{"formula": "Sr2MgSbAs", "sg": "Cmc21", "xc": "r2SCAN+rVV10", "distance to the next valence band [eV]": 0.15}
{"formula": "C16H14CdN4O2Se2", "sg": "P21/c", "xc": "r2SCAN+rVV10", "distance to the next valence band [eV]": 0.00}
{"formula": "CsGa3", "sg": "I-4m2", "xc": "DFT-r2SCAN", "distance to the next valence band [eV]": 0.44}
{"formula": "TlSnCl3", "sg": "Cmcm", "xc": "r2SCAN+rVV10", "distance to the next valence band [eV]": 0.66}
{"formula": "C6H14ClNO3Zn", "sg": "P-1", "xc": "r2SCAN+rVV10", "distance to the next valence band [eV]": 0.04}
{"formula": "Ba6Bi2Al12O27", "sg": "R3", "xc": "DFT-r2SCAN", "distance to the next valence band [eV]": 0.29}
{"formula": "Na2Ru(NO)(NO2)4(OH)·2H2O", "sg": "C2/m", "xc": "DFT-r2SCAN", "distance to the next valence band [eV]": 0.00}
{"formula": "FrBe4As3", "sg": "P4/mmm", "xc": "DFT-r2SCAN", "distance to the next valence band [eV]": 0.00}
{"formula": "PmLuSe3", "sg": "Cmcm", "xc": "r2SCAN+rVV10", "distance to the next valence band [eV]": 0.26}
{"formula": "RaYF5", "sg": "C2/c", "xc": "DFT-r2SCAN", "distance to the next valence band [eV]": 0.00}
{"formula": "Zr2At3Cl3", "sg": "Amm2", "xc": "r2SCAN+rVV10", "distance to the next valence band [eV]": 1.91}
{"formula": "Sc3SeI4Cl3", "sg": "P3m1", "xc": "r2SCAN+rVV10", "distance to the next valence band [eV]": 0.00}
{"formula": "RbTlPbF6", "sg": "P312", "xc": "DFT-r2SCAN", "distance to the next valence band [eV]": 1.28}
{"formula": "langbeinite sulfate of potash magnesia", "xc": "DFT-r2SCAN", "distance to the next valence band [eV]": 0.00}
{"formula": "CsCdAsS3", "sg": "P21/c", "xc": "r2SCAN+rVV10", "distance to the next valence band [eV]": 0.00}
{"formula": "Ga7Se10", "sg": "R32", "xc": "r2SCAN+rVV10", "distance to the next valence band [eV]": 0.04}
{"formula": "Ba3WO6 (tribarium tungstate)", "sg": "C2/m", "xc": "DFT-r2SCAN", "distance to the next valence band [eV]": 0.18}
{"formula": "C2H2N6", "sg": "P21/c", "xc": "r2SCAN+rVV10", "distance to the next valence band [eV]": 0.00}
{"formula": "CsMg3ZnAs3", "sg": "Pmm2", "xc": "r2SCAN+rVV10", "distance to the next valence band [eV]": 0.01}
{"formula": "TlNbF6", "sg": "R-3", "xc": "DFT-r2SCAN", "distance to the next valence band [eV]": 1.62}
{"formula": "alpha-zinc pyrophosphate", "xc": "DFT-r2SCAN", "distance to the next valence band [eV]": 0.05}
{"formula": "Sr2LaPaP4", "sg": "P2/m", "xc": "r2SCAN+rVV10", "distance to the next valence band [eV]": 0.19}
{"formula": "PaZrN3", "sg": "C2/m", "xc": "DFT-r2SCAN", "distance to the next valence band [eV]": 0.31}
{"formula": "LiBa2AlS4", "sg": "P21/m", "xc": "r2SCAN+rVV10", "distance to the next valence band [eV]": 0.09}
{"formula": "ThOS", "sg": "P4/nmm", "xc": "DFT-r2SCAN", "distance to the next valence band [eV]": 0.00}
{"formula": "Fr3HI2", "sg": "P-3m1", "xc": "r2SCAN+rVV10", "distance to the next valence band [eV]": 1.21}
{"formula": "C16H12O5S", "sg": "P-1", "xc": "r2SCAN+rVV10", "distance to the next valence band [eV]": 0.22}
{"formula": "C7H7BrN2O", "sg": "P-1", "xc": "r2SCAN+rVV10", "distance to the next valence band [eV]": 0.03}
{"formula": "Ca3MgO4", "sg": "P4/mmm", "xc": "DFT-r2SCAN", "distance to the next valence band [eV]": 0.00}
{"formula": "Zn4Ta2O9", "sg": "P-1", "xc": "DFT-r2SCAN", "distance to the next valence band [eV]": 0.10}
{"formula": "LiBaDyTe3", "sg": "Cmcm", "xc": "r2SCAN+rVV10", "distance to the next valence band [eV]": 0.01}
{"formula": "BiAuTe2", "sg": "R-3m", "xc": "r2SCAN+rVV10", "distance to the next valence band [eV]": 0.11}